Calculated properties

crystal  symmetry  case  functional  (V − V_0)/V_0 [%]
barium titanium ruthenium oxide (BaTiRuO₆)  P3̄1m, No. 162  under 3 GPa pressure  r2SCAN meta-GGA  -4.400